DFT results

| Crystal | Case | Functional | Remark | Result |
|---|---|---|---|---|
| amorphous InGaZnO4 with 6.9 OH per nm² | I atom (bonded to In of the surface; accepting 2 H bonds from O) of reacted SiH2I2 (split into SiH2 (on O), I (on Zn) and I (on In)), coverage 0.86 per nm² | HSE06 ΔSCF on r²SCAN+rVV10 geometries | not checked against measurements; one small patch, and a learned potential made the glass; the surface is metastable, as it has a lower form; other products may be lower | I 3d5/2 binding energy shift relative to I bonded to Si in gas-phase SiH2I2 -2.10 eV |
| clean (110)-oriented NiAl surface | I atom (bonded to 2 Ni and Al of the surface; one of 3 alike) of reacted SiI4 (split into Si (on Al and Ni) and 4 × I (on Al and Ni)), surface concentration Γ = 1.08 nm⁻² | PBEsol ΔSCF on r²SCAN+rVV10 geometries | not checked against measurements; other products may be lower | I 3d5/2 XPS chemical shift referenced to I bonded to Si in the free SiI4 molecule after addition of the adsorbate-free surface's work function -1.75 eV |
| bare Cu(111) | I atom (bonded to 3 Cu of the surface) of adsorbed atomic I, coverage 1.14 per nm² | RPBE ΔSCF on r²SCAN+rVV10 geometries | not checked against measurements | I 3d5/2 XPS chemical shift referenced to I bonded to H in the free HI molecule after addition of the adsorbate-free surface's work function -3.47 eV |
| α-cristobalite SiO2(101) with 4.9 Q³ silanols/nm² | I atom (bonded to Zr; one of 4 alike) of intact adsorbed ZrI4, surface concentration Γ = 0.61 nm⁻² | PBEsol ΔSCF on r²SCAN+rVV10 geometries | not checked against measurements | I 3d5/2 binding energy shift relative to I bonded to Zr in gas-phase ZrI4 -1.11 eV |